First-principles data

- BaNi2As2 (P-3m1): TM density of states within about 0.2 eV of the Fermi level 0.609 states/eV per atom
- ScZrRhCu (F-43m), +1.5% biaxial strain in the (001) plane: HSE06 hybrid DFT density of states within about 0.2 eV of the Fermi level 0.580 states/eV per atom, mean Fermi velocity 4.821 10⁵ m/s, energy relative to the unstrained cell 4.673 meV/atom, mean in-plane stress, positive in tension 2.931 GPa
- V4Pt (R-3m): DFT-LDA density of states within about 0.2 eV of the Fermi level 1.040 states/eV per atom
- Hf2ZrSeTe5 (P3m1), at 4 GPa: r2SCAN+rVV10 density of states within about 0.2 eV of the Fermi level 0.233 states/eV per atom
- Sc3As2S (P-3m1): r2SCAN meta-GGA density of states within about 0.2 eV of the Fermi level 0.299 states/eV per atom, Drude plasma energy (mean over directions) 4.247 eV, Drude plasma energy (in the basal plane) 4.317 eV, Drude plasma energy (along c) 4.106 eV, resistivity times mean free path, ρλ (mean over directions) 19.00 10⁻¹⁶ Ω m², resistivity times mean free path, ρλ (in the basal plane) 18.37 10⁻¹⁶ Ω m²
- TiTa3C2P2 (P3m1): optPBE-vdW density of states within about 0.2 eV of the Fermi level 0.275 states/eV per atom
- Zr2Co2Ag (Immm), +0.75% biaxial strain in the (001) plane: HSE06 hybrid DFT (remark: doubtful: it relaxed to a cell whose proportions differ from the given one's by over 8%) density of states within about 0.2 eV of the Fermi level 0.546 states/eV per atom, spin polarisation near the Fermi level -11.10 %, largest spin moment on one atom 1.718 μB, energy relative to the unstrained cell 0.915 meV/atom, mean in-plane stress, positive in tension 1.060 GPa
- YTa2Si2C (P4/mmm): rSCAN density of states within about 0.2 eV of the Fermi level 0.435 states/eV per atom
- InGa2AsSb2 (P3m1): MS0 density of states within about 0.2 eV of the Fermi level 0.066 states/eV per atom
- Sc2ZrIn (P4/mmm), +2% biaxial strain in the (001) plane, other dimensions held: HSE06 hybrid DFT density of states within about 0.2 eV of the Fermi level 0.741 states/eV per atom, mean Fermi velocity 3.863 10⁵ m/s, energy relative to the unstrained cell 9.371 meV/atom, mean in-plane stress, positive in tension 3.013 GPa
- MoRu2Al (P4/mmm): r2SCAN meta-GGA density of states within about 0.2 eV of the Fermi level 0.552 states/eV per atom, mean Fermi velocity 5.146 10⁵ m/s
- Zr3Hf2AlC2 (P3m1): OFR2 density of states within about 0.2 eV of the Fermi level 0.413 states/eV per atom
- TiCu3 (P4/mmm): WC density of states within about 0.2 eV of the Fermi level 0.683 states/eV per atom, mean Fermi velocity 4.450 10⁵ m/s
- Ir2RhZn (Pmm2): DFT (PBEsol) density of states within about 0.2 eV of the Fermi level 0.869 states/eV per atom, mean Fermi velocity 3.426 10⁵ m/s, shear modulus (Hill average) 119.1 GPa, Young's modulus (Hill average) 312.7 GPa, Drude plasma energy (mean over directions) 5.143 eV, resistivity times mean free path, ρλ (mean over directions) 8.441 10⁻¹⁶ Ω m²
- HfInSeS (R3m): r2SCAN meta-GGA density of states within about 0.2 eV of the Fermi level 0.425 states/eV per atom, mean Fermi velocity 5.275 10⁵ m/s
- HfV3P2 (I4mm): HSE06 hybrid DFT density of states within about 0.2 eV of the Fermi level 0.473 states/eV per atom, shear modulus (Hill average) 82.75 GPa, Young's modulus (Hill average) 218.6 GPa, elastic constant C11 247.6 GPa, elastic constant C12 211.5 GPa, elastic constant C13 133.2 GPa
- MgSc3Ag2 (P4/mmm): TPSS density of states within about 0.2 eV of the Fermi level 1.010 states/eV per atom
- InAuAs2 (P2/m): optB88-vdW density of states within about 0.2 eV of the Fermi level 0.410 states/eV per atom
- ZnTl2SnSb4 (I-42m): DFT-LDA density of states within about 0.2 eV of the Fermi level 0.086 states/eV per atom
- In3Al2P2Sb3 (R3m), on the lattice of Ga3Al2P2Sb3: DFT (PBEsol) density of states within about 0.2 eV of the Fermi level 0.118 states/eV per atom
- TiMoReS6 (Cm): rVV10 density of states within about 0.2 eV of the Fermi level 0.203 states/eV per atom, shear modulus (Hill average) 32.39 GPa, Young's modulus (Hill average) 81.17 GPa, Poisson's ratio (Hill average) 0.253
- Mo (P6/mmm): N12-SX density of states within about 0.2 eV of the Fermi level 0.926 states/eV per atom, mean Fermi velocity 5.412 10⁵ m/s
- LaIr3Pt2 (P6/mmm): PBEsol+U density of states within about 0.2 eV of the Fermi level 0.825 states/eV per atom
- V4CN3 (P2/m): BEEF-vdW density of states within about 0.2 eV of the Fermi level 0.570 states/eV per atom